Crystal  System  Theory  C Bader charge (ground state) [e]  Bader charge of C with the core hole (hole charge included) [e]  Gain in QTAIM electron population of the adsorbate due to the core hole (exaggerates the charge transfer)
hydroxylated m-HfO2(001) at a bridging OH coverage of 7.6 nm⁻²  C atom (bonded to 2 C and N) of intact adsorbed aniline, θ = 0.95 nm⁻²  r²SCAN on r²SCAN+rVV10 geometries  0.32  -0.88  0.11